First-principles data

formula & symmetry & case & theory & empty surface states below conduction bottom [eV] & tensile surface stress averaged over directions [N/m] \\
\hline
Sr₂MgN₂ (0 1 0) & Ibam, No. 72 & Sr termination above N & DFT (r2SCAN) & 0.52 & 1.7 \\
Mg₂ZrO₄ (2 0 1̄) & C2/m, No. 12 & O termination above Mg & DFT (r2SCAN) & 0.30 & -0.5 \\
Gd2S3-type yttrium oxide (1 0 2) & - & Y termination above O, O, Y and 2 O & DFT (r2SCAN) & 0.16 & -0.6 \\
Ca₃AsN (0 0 1) & Pnma, No. 62 & 2 Ca termination above Ca & DFT (r2SCAN) & 0.56 & 0.7 \\
KGdGeS₄ (1 0 4̄) & P2₁, No. 4 & K (out of K₂Gd₂) termination above S, half a layer of K₂Gd₂, Ge, 3 S, S, 3 S, Ge, KGd₂ (out of K₂Gd₂) and Ge & r2SCAN+rVV10 & 0.26 & -0.1 \\
2H-silicon carbide (101̄0) & P6₃mc, No. 186 & SiC termination above SiC & DFT (r2SCAN) & 0.80 & -2.1 \\
Ba2CoB6O12 & R-3 & (01-12) surface, ending in O (out of BO) over Ba, B (out of BO) and O & r2SCAN+U & 0.21 & 1.2 \\
Ga₂SiSe (1 0 1) & I4̄2d, No. 122 & half a layer of Ga termination above Se & DFT (r2SCAN) & 0.26 & 1.0 \\